Simulation summary

Crystal  Space group  Method  Shear modulus [GPa]  Young's modulus [GPa]  expt.
Pd4Ag3Zn  R-3m  GGA-PBEsol  53  142  -
orthorhombic KPdTe  #62  GGA-PBEsol  9  24  -
tetragonal Sc$_{2}$CuN  #129  r²SCAN  86  214  -
cubic Ti(SeO$_{3}$)$_{2}$  #205  r2SCAN+rVV10  30  71  -
orthorhombic Mg(XeF$_{2}$)$_{2}$(AsF$_{6}$)$_{2}$  #55  r2SCAN+rVV10  9  23  -
trigonal MgPb$_{2}$Bi$_{2}$  #164  r²SCAN  8  23  -
BeAs2  C2/c  r²SCAN  59  140  -
YZr2Pt2AuSb4  I-42d  r²SCAN  47  124  -
orthorhombic RbKAuSb  #59  r2SCAN+rVV10  8  22  -
monoclinic KTeOF$_{3}$  #4  r²SCAN  7  19  -
NdDyBiO4Br  P4mm  r²SCAN  36  90  -
tetragonal CeV$_{4}$O$_{12}$  #142  r²SCAN  26  67  -
cubic ScOs$_{3}$C  #221  r²SCAN  182  454  -
cubic Sc$_{2}$Mg$_{2}$O  #227  r2SCAN+rVV10  35  90  -
trigonal Sr$_{5}$V$_{3}$O$_{13}$  #147  r²SCAN  33  86  -
monoclinic Ca$_{2}$Sn$_{3}$O$_{8}$  #12  r²SCAN  51  135  -
rhombohedral Sb$_{8}$Se$_{3}$  #166  r2SCAN+D4  22  55  -
cubic MgCd$_{3}$  #221  r²SCAN  13  36  MgCd3 (P63/mmc): shear modulus = 11 GPa (Voigt average from measured stiffnesses)
cubic NiBeAs  #216  r²SCAN  24  68  -
monoclinic Cs$_{2}$HgSiTe$_{4}$  #15  r2SCAN+rVV10  5  14  -
monoclinic La$_{2}$MnHfO$_{6}$  #14  r2SCAN+U  65  171  -
elpasolite Cs2NaYF6  Fm-3m  r²SCAN  21  53  -
NiPtO3  C2/m  r2SCAN+U  58  151  -
tetragonal CuIn$_{5}$Se$_{8}$  #111  r2SCAN+rVV10  18  47  -
ilmenite-type zinc metagermanate  -  r²SCAN  62.5  169  -
hexagonal Ti$_{2}$MoC$_{3}$  #194  r²SCAN  216  521  -
tetragonal MgCd$_{2}$Sb$_{6}$  #98  r2SCAN+rVV10  15  40  -
rhombohedral Cs$_{2}$Au$_{5}$In$_{8}$  #166  r²SCAN  13  34  -
cubic LiMn$_{3}$Te$_{4}$  #221  r²SCAN  29  74  -
chalcopyrite MgSnSb$_{2}$  -  r²SCAN  19  48  -
tetragonal CuGaGe$_{2}$P$_{4}$  #82  r2SCAN+rVV10  60  149  -
tetragonal Os$_{2}$IrAl$_{4}$  #139  r²SCAN  137  342  -